First-principles data

r2SCAN+rVV10 run on F1 O6 S1 Tc1 [P21/c] finished: V/N = 13.1 Å3/atom